Calculated properties

With r²SCAN, we obtain for O substituting for N (site 4 of 4) in YSc6N7 (R-3m) (4.76% O) a density of states within about 0.4 eV of the Fermi level of 0.071 states/eV per atom.

With GGA-PBEsol, we obtain for Cs₂CrS₂ (Ibam) a density of states within about 0.4 eV of the Fermi level of 0.459 states/eV per atom, a spin polarisation near the Fermi level of 98.38 % and a largest spin moment on one atom of 3.139 μB.

Calculations on ZrHO (F-43m) with WC (remark: doubtful) yield a density of states within about 0.4 eV of the Fermi level of 0.696 states/eV per atom.

Calculations on MnP-type nickel germanide with GGA-PBE yield a density of states within about 0.4 eV of the Fermi level of 0.341 states/eV per atom.

With r²SCAN, we obtain for an ultrathin sheet of tantalum(IV) sulfide (TaS₂) a density of states within about 0.4 eV of the Fermi level of 0.446 states/eV per atom.

With GGA-PBEsol, we obtain for the neutral Ni vacancy in PtNiSi₂ (Pmc2₁) (32-atom cell) a density of states within about 0.4 eV of the Fermi level of 0.268 states/eV per atom.

With optB88-vdW, we obtain for a Mo dopant on a Ti site in Ti₂Cu (I4/mmm) (1 in 18) a density of states within about 0.4 eV of the Fermi level of 0.978 states/eV per atom.

Calculations on a (112̄0)-oriented surface of chromium(II) selenide (CrSe) (P6₃/mmc) (5.5 Å film) with GGA-PBE (remark: not the ground state) yield a density of states within about 0.4 eV of the Fermi level of 0.536 states/eV per atom, a spin polarisation near the Fermi level of 29.92 % and a largest spin moment on one atom of 4.029 μB.

Calculations on FeB-type TiSi (Pnma) with GGA-PBE yield a density of states within about 0.4 eV of the Fermi level of 0.399 states/eV per atom.

Calculations on a neutral Ru antisite on the Ta site in TaRuN (P4/nmm) (24-atom cell) with GGA-PBE yield a density of states within about 0.4 eV of the Fermi level of 0.737 states/eV per atom.

With rSCAN, we obtain for Hf substituting for Ta in Ta (Im-3m) (6.25% Hf) a density of states within about 0.4 eV of the Fermi level of 1.276 states/eV per atom.

Calculations on a Sn dopant on a Sb site in Li₂RuSb₂ (Cmcm) (12.5% Sn) with GGA-PBEsol yield a density of states within about 0.4 eV of the Fermi level of 0.508 states/eV per atom.

Calculations on a Zn dopant on an Ag site (site 1 of 2) in orthorhombic Ag₃Sn (4.17% Zn) with GGA-PBEsol (remark: doubtful: the k-mesh, or the interpolation on it, may be too coarse) yield a density of states within about 0.4 eV of the Fermi level of 0.275 states/eV per atom.

Calculations on a Zn substitutional in aluminum (Al) (1 in 27) with GGA-PBE yield a density of states within about 0.4 eV of the Fermi level of 0.371 states/eV per atom.

With GGA-PBE, we obtain for ordered Ta₀.₅Nb₀.₅Al₃ (P4/mmm) a density of states within about 0.4 eV of the Fermi level of 0.172 states/eV per atom.

Calculations on the neutral Pt self-interstitial in PtTe (R3̄m) (28-atom cell) with GGA-PBEsol yield a density of states within about 0.4 eV of the Fermi level of 0.446 states/eV per atom.

With GGA-PBEsol, we obtain for Ta substituting for Nb in NbMo2 (Fmmm) (12.5% Ta) a density of states within about 0.4 eV of the Fermi level of 0.579 states/eV per atom.

With AM05, we obtain for Sb substituting for Si (next to 4 Sn) in Sn2GeSi (P3m1) (1 in 8) a density of states within about 0.4 eV of the Fermi level of 0.199 states/eV per atom.

With AM05, we obtain for a neutral Ti vacancy in TiNbCN (P4/mmm) (32-atom cell) a density of states within about 0.4 eV of the Fermi level of 0.370 states/eV per atom.

Calculations on N substituting for O (site 2 of 4) in Ru3IrO8 (Pmmm) (6.25% N) with TPSS yield a density of states within about 0.4 eV of the Fermi level of 0.546 states/eV per atom.

Calculations on a neutral B interstitial in ThSb2 (Cmme) (under +1.5% of biaxial strain in the (110) plane, 24-atom cell) with r2SCAN+rVV10 yield a density of states within about 0.4 eV of the Fermi level of 0.311 states/eV per atom.

Calculations on L12 MnPt₃ with GGA-PBE yield a density of states within about 0.4 eV of the Fermi level of 0.818 states/eV per atom, a spin polarisation near the Fermi level of 29.16 % and a largest spin moment on one atom of 3.811 μB. When MnPt3 (Pm-3m) is measured, the ordered moment is 3.64 μB (Cu3Au type, for Mn, ordered state).

With DFT-LDA, we obtain for an Al dopant on a Ni site (site 5 of 7) in MnFe₂Pd₂Ni₇ (Pm) (7.14% Al) a density of states within about 0.4 eV of the Fermi level of 0.881 states/eV per atom, a spin polarisation near the Fermi level of -40.23 %, a net spin moment of the cell of 27.17 μB and a largest spin moment on one atom of 3.362 μB.

With r2SCAN+rVV10, we obtain for a neutral Pt antisite on the S site in Pt₃S₂Se₄ (C2/m) (27-atom cell) a density of states within about 0.4 eV of the Fermi level of 0.188 states/eV per atom.

Calculations on PtAuSnGe₇ (P1) with GGA-PBE (remark: doubtful) yield a density of states within about 0.4 eV of the Fermi level of 0.356 states/eV per atom.

Calculations on an As dopant on a S site (4-fold site) in covellite cupric sulfide (16.7% As) with r²SCAN yield a density of states within about 0.4 eV of the Fermi level of 0.324 states/eV per atom.

With DFT-LDA, we obtain for FePt3 (Pmmm) a density of states within about 0.4 eV of the Fermi level of 1.113 states/eV per atom, a spin polarisation near the Fermi level of -7.39 % and a largest spin moment on one atom of 2.999 μB. In experiments on FePt3 (Cu3Au type, Pm-3m), the ordered moment is 3.3 μB (for Fe, atomically ordered, neutron diffraction).

Calculations on an As dopant on a Si site (next to 4 Hf and 4 Si) in hafnium disilicide (HfSi₂) (C2/c) (1 in 20) with r²SCAN yield a density of states within about 0.4 eV of the Fermi level of 0.270 states/eV per atom.

With AM05, we obtain for YNi₂Si₂ (I4/mmm) a density of states within about 0.4 eV of the Fermi level of 0.614 states/eV per atom.

Calculations on a Cl dopant on an O site (next to 6 Mg) in LiMg₆MnO₈ (P4/mmm) (1 in 16) with r²SCAN yield a density of states within about 0.4 eV of the Fermi level of 0.067 states/eV per atom, a spin polarisation near the Fermi level of 100 %, a net spin moment of the cell of 9 μB and a largest spin moment on one atom of 3.760 μB.

Calculations on the neutral Li self-interstitial in metallic lithium (Li) (Im3̄m) (54-atom cell) with GGA-PBE yield a density of states within about 0.4 eV of the Fermi level of 0.475 states/eV per atom.

Calculations on In₃GaSe₅S (P1) with DFT-LDA (remark: doubtful) yield a density of states within about 0.4 eV of the Fermi level of 0.035 states/eV per atom.